Computed values

| formula | symmetry | system | theory | density of states within about 0.4 eV of the Fermi level [states/eV per atom] |
|---|---|---|---|---|
| tetragonal Mg-Zn-Ga compound Mg5ZnGa4 | P4/mmm | neutral zinc-on-gallium antisite defect (site 2 of 2), periodic cell with 40 atoms | HSE06 | 0.305 |